When the xenon–gold neutral-atom pair in isolation (putative electronic ground state) is calculated with scalar-relativistic r2SCAN, the energy of the HOMO with the atoms 0.9 Å apart is -2.64 eV, the energy of the HOMO with the atoms 1 Å apart is -2.49 eV, the energy of the HOMO with the atoms 1.1 Å apart is -2.66 eV, the energy of the HOMO with the atoms 1.2 Å apart is -2.94 eV, the energy of the HOMO with the atoms 1.3 Å apart is -3.21 eV and the energy of the HOMO with the atoms 1.4 Å apart is -3.44 eV. We ran binary-encounter-Bethe (BEB) theory on Hartree-Fock orbitals with an ωB97M-V threshold on gaseous GeHMe3 (name: trimethylgermane) (remark: not checked against measurements) and found that its peak total electron-impact ionisation cross-section is 12.9 Å² and its E(σ_max) for electron-impact ionization is 68 eV. When hafnium in place of an tantalum atom in amorphous Ta₂N (mean across local environments, one per site) is calculated with RPBE on r2SCAN geometries (remark: not checked against measurements; a learned potential made the glass; some hops don't start from their lowest state; sites were chosen for an easy hop of the host's atom), the binding energy to a neighboring Ta vacancy (positive = attractive) is 0.50 eV, the Em (hop into adjacent Ta vacancy) is 0.59 eV and the ΔQ relative to Ta self-diffusion (ΔEm − Eb, vacancy mechanism, Eb > 0 for attraction) is -0.65 eV. We ran r2SCAN on polar Pca2₁ Hf₀.₅Zr₀.₅O₂ containing Gd on 6.25% of cation sites together with compensating O-site vacancies on 1.56% of O sites (at zero stress, single quasirandom Hf₁₅Zr₁₅Gd₂O₆₃ supercell without domain walls, tensor axes: 1 long axis, 3 along P (P = 0 in fluorite)) (remark: not checked against measurements) and found that its second-order elastic constant C44 is 85 GPa, its second-order elastic constant C55 is 76 GPa and its second-order elastic constant C66 is 112 GPa.